[SCAN] La2SbAs in P4/mmm, No. 123 (remark: doubtful: it includes the strain energy of another functional's geometry): energy of mixing from LaSb and LaAs in the Fm-3m structure = 46.69 meV/atom